First-principles data

Formula & Space group & Theory & Energy of mixing from BeHg3Te4 and BeHg3S4 in the Amm2 structure [meV/atom] \\
\hline
BeHg3Te3S & Pm & mBEEF & 21.96 \\